r²SCAN gives Ti6Nb2Al (C2/m) a colour CIELAB (L*) of 79, a colour CIELAB (a*) of 3, a colour CIELAB (b*) of 2 and a colour CIELAB (C*) of 3.
r²SCAN predicts that NiSc6Ge2 (P-62m, no. 189) has a colour CIELAB (L*) of 71, a colour CIELAB (a*) of -4, a colour CIELAB (b*) of -4 and a colour CIELAB (C*) of 6.
r²SCAN predicts that CuMnCaC (P4/nmm, no. 129) has a colour CIELAB (L*) of 75, a colour CIELAB (a*) of 2, a colour CIELAB (b*) of 12 and a colour CIELAB (C*) of 12.
r²SCAN predicts that W4Ni2C (Fd-3m) has a colour CIELAB (L*) of 79, a colour CIELAB (a*) of 0.00, a colour CIELAB (b*) of 4 and a colour CIELAB (C*) of 4.
r²SCAN predicts that GaPd6Te (P4/mmm, no. 123) has a colour CIELAB (L*) of 84, a colour CIELAB (a*) of 1, a colour CIELAB (b*) of 1 and a colour CIELAB (C*) of 1.
r²SCAN predicts that Nb4Zr9O3 (P6_3/mmc, no. 194) has a colour CIELAB (L*) of 80, a colour CIELAB (a*) of 2, a colour CIELAB (b*) of 1 and a colour CIELAB (C*) of 2.
r²SCAN predicts that FeMn5V4 (P4/mmm, no. 123) has a colour CIELAB (L*) of 74, a colour CIELAB (a*) of 0.00, a colour CIELAB (b*) of -2 and a colour CIELAB (C*) of 2.
r²SCAN gives Zn6MgSc5 (Immm, no. 71) a colour CIELAB (L*) of 75, a colour CIELAB (a*) of -1, a colour CIELAB (b*) of 2 and a colour CIELAB (C*) of 2.
r²SCAN predicts that Sr3Ga3Al8 (Immm) has a colour CIELAB (L*) of 84, a colour CIELAB (a*) of -1, a colour CIELAB (b*) of -2 and a colour CIELAB (C*) of 2.
r²SCAN predicts that NbMgSr2O6 (Fm-3m, no. 225) has a colour CIELAB (L*) of 31, a colour CIELAB (a*) of -3, a colour CIELAB (b*) of -10 and a colour CIELAB (C*) of 11.
r²SCAN predicts that Co2SrSi (P6_3/mmc, no. 194) has a colour CIELAB (L*) of 74, a colour CIELAB (a*) of -2, a colour CIELAB (b*) of -4 and a colour CIELAB (C*) of 4.
r²SCAN gives Al3GaCu12 (P4/mmm, no. 123) a colour CIELAB (L*) of 77, a colour CIELAB (a*) of 16, a colour CIELAB (b*) of 1 and a colour CIELAB (C*) of 16.
r²SCAN predicts that MnRuRhSb (F-43m) has a colour CIELAB (L*) of 72, a colour CIELAB (a*) of 2, a colour CIELAB (b*) of -1 and a colour CIELAB (C*) of 2.
r²SCAN predicts that Sn2Pt5Pd (Pbam, no. 55) has a colour CIELAB (L*) of 84, a colour CIELAB (a*) of -1, a colour CIELAB (b*) of 4 and a colour CIELAB (C*) of 4.
r²SCAN predicts that RhSrPF (P4/nmm, no. 129) has a colour CIELAB (L*) of 64, a colour CIELAB (a*) of -11, a colour CIELAB (b*) of 2 and a colour CIELAB (C*) of 11.
r²SCAN predicts that Al2VTi (P4/mmm, no. 123) has a colour CIELAB (L*) of 77, a colour CIELAB (a*) of 1, a colour CIELAB (b*) of -1 and a colour CIELAB (C*) of 2.
r²SCAN predicts that Pd3MgSr2Ge4 (P-4m2, no. 115) has a colour CIELAB (L*) of 83, a colour CIELAB (a*) of -5, a colour CIELAB (b*) of 23 and a colour CIELAB (C*) of 24.
r²SCAN predicts that Al2Pd2Ir (Cmmm, no. 65) has a colour CIELAB (L*) of 76, a colour CIELAB (a*) of 0.00, a colour CIELAB (b*) of 4 and a colour CIELAB (C*) of 4.
r²SCAN predicts that LaRh2As (Cmcm) has a colour CIELAB (L*) of 76, a colour CIELAB (a*) of -1, a colour CIELAB (b*) of 1 and a colour CIELAB (C*) of 1.
r²SCAN predicts that Nb2C (niobium subcarbide) (P-3m1, no. 164) has a colour CIELAB (L*) of 77, a colour CIELAB (a*) of 0.00, a colour CIELAB (b*) of 2 and a colour CIELAB (C*) of 2.
r²SCAN predicts that TiIrPt2 (P4/mmm) has a colour CIELAB (L*) of 84, a colour CIELAB (a*) of 1, a colour CIELAB (b*) of -3 and a colour CIELAB (C*) of 3.
r²SCAN predicts that Co7W (Fm-3m, no. 225) has a colour CIELAB (L*) of 85, a colour CIELAB (a*) of -1, a colour CIELAB (b*) of 2 and a colour CIELAB (C*) of 2.
r²SCAN+rVV10 gives Bi4AuRh (C2/c, no. 15) a colour CIELAB (L*) of 80, a colour CIELAB (a*) of 1, a colour CIELAB (b*) of 1 and a colour CIELAB (C*) of 1.
r²SCAN predicts that Zn4Au4Cu (I4/mmm, no. 139) has a colour CIELAB (L*) of 89, a colour CIELAB (a*) of 0.00, a colour CIELAB (b*) of 9 and a colour CIELAB (C*) of 9.